First-principles data

HSE06 gives an O atom (bonded to 1 H at 1.02 Å and 3 In at 2.17 to 2.26 Å; bonded to the added H; 3.4 Å into the amorphous In2O3 from the interface) at an O vacancy with added 2 H (charge +4; 5.2 Å into the amorphous In2O3 from the interface) in a stack of a-HfO2-coated a-In2O3 (remark: one small model of the interface; includes a wider rearrangement of the stack; an unsure alignment; the passivant doesn't stay bonded at the defect) a ground-state IAO charge of O of -0.75 e.
HSE06 gives an O atom (bonded to 1 Si at 1.63 Å and 1 Al at 1.69 Å with an angle of 124°; 4.7 Å from the defect's centre; 0.8 Å into the amorphous SiO2 from the interface) at interstitial H (charge -1; 2.2 Å into the amorphous Al2O3 from the interface) in a stack of a-Al2O3-coated a-SiO2 (remark: one small model of the interface; includes a wider rearrangement of the stack) a ground-state IAO charge of O of -0.93 e.
HSE06 predicts that an O atom (bonded to 2 Si at 1.64 to 1.65 Å with an angle of 141°; 2.0 Å from the defect's centre; at the Si/SiO2 interface at the channel's lower face) at a Si dangling bond (backed by two Si and one O) with added F (charge 0; 0.2 Å into the amorphous SiO2 from the Si/SiO2 interface at the channel's lower face) in a stack of La-doped HfO2/SiO2 bilayer on the Si(001) substrate (remark: one small model of the interface) has a ground-state IAO charge of O of -0.89 e.
HSE06 predicts that an O atom (bonded to 2 Ge at 1.74 to 1.76 Å with an angle of 128°; 4.2 Å from the defect's centre; at the interface) at a Ge dangling bond (backed by three Ge) (charge 0; spin moment 1 μB; 1.4 Å into the Ge from the interface) in a stack of GeO2/Ge(001) (remark: one small model of the interface) has a ground-state IAO charge of O of -0.83 e.
HSE06 gives an O atom (bonded to 1 H at 0.98 Å and 2 Ga at 1.86 to 1.90 Å; bonded to the added H; 4.2 Å into the amorphous InGaZnO4 from the interface) at a Ga vacancy with added 2 H (charge +2; spin moment 1 μB; 2.3 Å into the amorphous InGaZnO4 from the interface) in a stack of amorphous HfO2 on amorphous InGaZnO4 (remark: one small model of the interface; includes a wider rearrangement of the stack; atoms move off their sites) a ground-state IAO charge of O of -0.71 e.
HSE06 predicts that an O atom (bonded to 1 N at 1.27 Å and 2 Zn at 2.04 to 2.15 Å; bonded to the added N; 1.2 Å into the amorphous InGaZn4O7 from the interface) at an O vacancy with 2 N in place of 2 O beside it (charge +6; 1.3 Å into the amorphous InGaZn4O7 from the interface) in a stack of a-HfO2-coated a-InGaZn4O7 (remark: one small model of the interface; includes a wider rearrangement of the stack; an unsure alignment; atoms move off their sites; the defect has rebonded away from its first site) has a ground-state IAO charge of O of -0.55 e.
HSE06 gives an O atom (bonded to 1 Al at 1.94 Å, 1 Ga at 2.10 Å and 2 Hf at 2.27 to 2.28 Å; bonded to the added Al; 0.9 Å into the amorphous InGa3Zn2O8 from the interface) at Al on Ga's site with added H (charge +1; 1.4 Å into the amorphous InGa3Zn2O8 from the interface) in a stack of a-HfO2-coated a-InGa3Zn2O8 (remark: one small model of the interface) a ground-state IAO charge of O of -0.83 e.
HSE06 gives an O atom (bonded to 1 Si at 1.60 Å and 1 Ga at 1.80 Å with an angle of 118°; 5.2 Å from the defect's centre; 1.1 Å into the amorphous SiO2 from the interface at the Ga face (0001) of GaN) at an O vacancy with added H (charge -1; 0.9 Å into the amorphous SiO2 from the interface at the Ga face (0001) of GaN) in a stack of SiO2 on the polar faces of GaN (remark: one small model of the interface; atoms move off their sites) a ground-state IAO charge of O of -0.88 e.
HSE06 gives an added O atom (bonded to 2 Si at 1.63 Å with an angle of 148°; 0.6 Å into the Si from the interface) at a regular Si-Si bond with added O (charge 0; 0.9 Å into the Si from the interface) in a stack of Si4O5N2 on Si(001) (remark: one small model of the interface) a ground-state IAO charge of O of -0.90 e.
HSE06 gives an O atom (bonded to 2 Si at 1.64 to 1.66 Å with an angle of 143°; 1.1 Å from the defect's centre; 2.2 Å into the Si from the interface) at a Si vacancy (charge +2; 2.1 Å into the Si from the interface) in a stack of SiO2/Si(001) stack stretched biaxially by 1.5% (remark: one small model of the interface; atoms move off their sites) a ground-state IAO charge of O of -0.89 e.
HSE06 gives an O atom (bonded to 3 Si at 1.77 to 1.88 Å; 2.2 Å from the defect's centre; 2.6 Å into the amorphous SiO2 from the interface) at an O vacancy (charge +2; 4.6 Å into the amorphous SiO2 from the interface) in a stack of m-phase HfO2(001) on an amorphous SiO2 layer (remark: one small model of the interface) a ground-state IAO charge of O of -0.85 e.
HSE06 predicts that an O atom (bonded to 1 H at 1.01 Å, 1 Zn at 2.02 Å and 2 In at 2.12 to 2.41 Å; bonded to the added H; 6.6 Å into the amorphous In3GaZn2O8 from the other interface) at Sn on In's site with added H (charge +2; 7.1 Å into the amorphous In3GaZn2O8 from the interface) in a stack of amorphous Al2O3 on amorphous In3GaZn2O8 (remark: one small model of the interface) has a ground-state IAO charge of O of -0.86 e.
HSE06 gives an O atom (bonded to 3 Hf at 2.03 to 2.27 Å; 4.6 Å from the defect's centre; 3.3 Å into the amorphous HfO2 from the interface) at an O vacancy with added H (charge +1; 1.7 Å into the amorphous HfO2 from the interface) in a stack of HfO2/Si(001) (remark: one small model of the interface; atoms move off their sites; the passivant doesn't stay bonded at the defect) a ground-state IAO charge of O of -0.80 e.
HSE06 on HSE06+D3(BJ) geometries predicts that an O atom (bonded to 2 Hf at 1.94 to 1.99 Å with an angle of 107°; 2.5 Å from the defect's centre; 1.1 Å into the amorphous HfO2 from the interface) at an O vacancy (charge 0; 3.2 Å into the amorphous HfO2 from the interface) in a stack of single-layer WS2 with an amorphous HfO2 overlayer (remark: one small model of the interface) has a ground-state IAO charge of O of -0.75 e.
HSE06 gives an O atom (bonded to 4 La at 2.30 to 3.02 Å; 2.8 Å from the defect's centre; 3.0 Å into the amorphous La2O3 from the interface) at an O vacancy (charge 0; 3.5 Å into the amorphous La2O3 from the interface) in a stack of amorphous La2O3 on amorphous HfO2 (remark: one small model of the interface; includes a wider rearrangement of the stack; atoms move off their sites; the atoms were relaxed in a higher electronic state) a ground-state IAO charge of O of -0.71 e.